Computed values

| compound | symmetry | functional | remark | highest Γ-point phonon frequency [cm⁻¹] |
|---|---|---|---|---|
| WTaNbC3 (tungsten tantalum niobium carbide) | P3m1 | MACE-MPA-0 (machine-learned potential) | without LO-TO splitting | 593 |